Computed values

Within HSE06 on r2SCAN geometries, an O atom (bonded to 1 In, 1 Ga and 2 Zn; 2.95 Å from the defect) at an O vacancy (charge 0; the missing O was bonded to 1 Ga and 2 Zn; nearest metals Zn at 1.8 Å, Zn at 2.4 Å, Ga at 3.5 Å, Zn at 3.6 Å and Zn at 3.6 Å) in amorphous InGaZnO4 (remark: such values missed their lab check; a learned potential made the glass; it may ionize in a larger cell; includes a lasting rearrangement of the glass) is found to have an oxygen-17 quadrupolar coupling C_Q of -2.50 MHz.